- isolated neutral Kr–Tl atom pair, lowest electronic state found, head-on collision, by centre-of-mass energy: scalar-relativistic ωB97M-V (remark: not checked against measurements) internuclear separation at closest approach for E = 300 eV 0.970 Å, internuclear separation at closest approach for E = 1000 eV 0.718 Å, internuclear separation at closest approach for E = 3000 eV 0.522 Å
- GaAs (space group F-43m) doped with 6.9×10²⁰ cm⁻³ S occupying 3.12% of the As sublattice, periodic array of neutral dopants, at the undoped r2SCAN lattice, no spin-orbit coupling: HSE06 on r2SCAN geometries (remark: not checked against measurements) change in energy on doping of the lowest level arising from the conduction band edge splitting -0.190 eV, unfolded spectral weight of the lowest component of the split conduction band minimum 83 %, dopant-induced shift of the second-lowest CBM sublevel 0.227 eV, spectral weight of the second-lowest level formed by splitting of the conduction band edge Ec 15 %
- gas-phase reaction AlCl2(NEtMe) → AlCl2(NHMe) + C2H4: transition-state theory on PBE0-D3(BJ) (remark: not checked against measurements) common logarithm of the unimolecular rate coefficient in the high-pressure limit (s⁻¹), 200 °C -20.2, common logarithm of the unimolecular rate coefficient in the high-pressure limit (s⁻¹), 300 °C -14.4, common logarithm of the unimolecular rate coefficient in the high-pressure limit (s⁻¹), 400 °C -10.2
- conversion of adsorbed CH₂C and adsorbed oxygen into adsorbed CHC and adsorbed OH on Ru(10-11): rev-vdW-DF2 (remark: not checked against measurements) reaction energy E_rxn, non-interacting separate adsorbates 0.28 eV